First-principles data

Formula & Symmetry & System & Functional & Remark & Result & measured \\
\hline
15R-SiC & R3m & - & HSE06 & - & calculated largest gap near E$_F$ 2.861 eV; calculated energy separation between the highest filled and lowest empty states 2.861 eV & band gap 3.0 eV (15R, indirect) \\
Ca2SnO4 & Pbam & Ir substituting for Sn, 1 in 4 & r²SCANh & doubtful & calculated largest gap near E$_F$ 1.442 eV & undoped Ca2SnO4 (Pbam): band gap 5.05 eV \\
Cs$_2$Pd$_2$CoS$_4$ & Fmmm, orthorhombic & neutral cobalt vacancy, 36 atoms/cell & HSE06 & - & calculated largest gap near E$_F$ 0.836 eV; calculated energy separation between the highest filled and lowest empty states 0.836 eV; net μ$_{spin}$ per cell 5 μ_B; maximum atom-resolved spin moment 1.997 μ_B & - \\
Mg$_2$SiO$_4$ & Cmc2$_1$, orthorhombic & cobalt at the magnesium position (6-fold site), 8.33% Co substitution & PBE0 & - & calculated largest gap near E$_F$ 5.494 eV; calculated energy separation between the highest filled and lowest empty states 5.494 eV; net μ$_{spin}$ per cell 3 μ_B; maximum atom-resolved spin moment 2.686 μ_B & undoped Mg2SiO4 (forsterite, Pnma): optical gap 7.5 eV (single crystal, onset of absorption, possibly excitonic, band gap may be higher, optical transmission) \\
MgZn$_2$SeTe$_2$ & P3m1, trigonal & iodine at the tellurium position (next to 3 Mg and 1 Zn), 1-in-18 replacement & MS-B86bl & - & calculated largest gap near E$_F$ 0.924 eV; calculated energy separation between the highest filled and lowest empty states 0.000 eV & - \\
Ge$_3$SeTe$_2$ & P3m1, trigonal & - & HSE06 & - & calculated largest gap near E$_F$ 0.719 eV; calculated energy separation between the highest filled and lowest empty states 0.719 eV & - \\
cubic CaSiO$_3$ perovskite & - & - & HSE06 & - & calculated largest gap near E$_F$ 5.820 eV; calculated energy separation between the highest filled and lowest empty states 5.820 eV & - \\
titanite-type CaGe2O5 & C2/c & Zn substituting for Ca, 1 in 4 & GW (G0W0 from r²SCAN) & - & calculated largest gap near E$_F$ 4.890 eV; calculated energy separation between the highest filled and lowest empty states 4.890 eV & - \\
BaRhBiO6 & P312 & neutral O interstitial, 27-atom cell & vdW-DF2 & - & calculated largest gap near E$_F$ 0.735 eV; calculated energy separation between the highest filled and lowest empty states 0.000 eV & - \\
chalcopyrite-type ZnSnP$_2$ & - & tellurium at the zinc position, 10% Te substitution & HSE06 & - & calculated largest gap near E$_F$ 1.131 eV; calculated energy separation between the highest filled and lowest empty states 1.131 eV & undoped ZnSnP2 (chalcopyrite, I-42d): band gap 1.45 eV \\
LiCaN & P4$_2$/mmc, tetragonal & - & r²SCAN+rVV10 & - & calculated largest gap near E$_F$ 1.485 eV; calculated energy separation between the highest filled and lowest empty states 1.485 eV & - \\
Hf$_2$ZrN$_4$ & Cmcm, orthorhombic & - & SCAN+rVV10 & - & calculated largest gap near E$_F$ 0.223 eV; calculated energy separation between the highest filled and lowest empty states 0.223 eV & - \\